DFT results

Task: estimate the HSE06 result for a neutral zinc-on-germanium antisite defect (Zn_Ge) in ordered ZnSi0.5Ge0.5P2 in I-4, No. 82 (40-atom supercell, elemental reference states) (remark: doubtful: it includes the strain energy of another functional's geometry).
Answer: ΔEf 1.96 eV

Task: estimate the HISS result for a (110) thin film of In5AgMg4 (ca. 9 Å thick, outermost indium exchanged for gallium).
Answer: average DOS within approximately ±0.2 eV of the Fermi level 0.454 states/eV per atom

Task: estimate the HSE06 result for a (10-10) slab of PdBaO3 in P63mc, No. 186 (film thickness 4.9 Å).
Answer: computed E_gap 3.07 eV

Q: What does HSE06 give for a (100) slab of molybdenum borocarbide in Cmcm, No. 63 (film thickness 7.7 Å)?
A: The average DOS within approximately ±0.2 eV of the Fermi level is 0.366 states/eV per atom.